Calculated properties

Formula & Space group & System & Theory & Valence band maximum below the vacuum level [eV] & experimental value \\
\hline
Na$_{2}$KAsO$_{4}$ & I$\bar{4}$2m & (100) slab, 5.7 Å thin film & PBEsol & 5.87 & - \\
GeSiO4 & P21212 & (010) surface, 7.0 Å film & PBE & 7.18 & - \\
ordered Cs$_{0.5}$Rb$_{0.5}$H & R$\bar{3}$m & (11$\bar{2}$0) slab, 4.3 Å thin film & PBEsol & 3.16 & - \\
high-temperature clinoenstatite (MgSiO3) & C2/c & (001) surface, 7.4 Å film & PBE+D3 & 5.98 & - \\
Zn$_{2}$Cd$_{2}$MgTe$_{5}$ & Imm2 & (010) slab, 8.9 Å thin film & PBE+D3 & 5.24 & - \\
ordered Ga$_{0.2}$Al$_{0.8}$Sb & Imm2 & (100) slab, 6.5 Å thin film & r²SCAN & 5.03 & - \\
wurtzite indium monophosphide & P6$_{3}$mc & (11$\bar{2}$0) slab, 10.4 Å thin film & r2SCAN+SOC & 5.51 & InP (phase not stated): ionisation energy = 5.69 eV (photothreshold) \\
Ge$_{2}$PBr & - & ultrathin sheet & PBE & 5.13 & - \\